Calculated properties

DFT (LDA) run on Mg2CuGeO4 [Cm] finished: density of states within about 0.2 eV of the Fermi level = 0.323 states/eV per atom
PBE+D3(BJ) run on SnPtS4 [C2/m] finished: computed band gap = 0.63 eV
DFT-PBEsol run on PbGeSi4 [Imm2] finished: density = 4.683 g/cm³, mean distance to the nearest neighbour = 2.433 Å, lattice constant a = 4.021 Å, lattice constant b = 4.026 Å, lattice constant c = 17.18 Å, mean distance from the Pb site to its 4 nearest neighbours = 2.605 Å
MS2 run on MoTe2, atomically thin sheet (remark: without LO-TO splitting) finished: highest zone-center phonon = 300 cm-1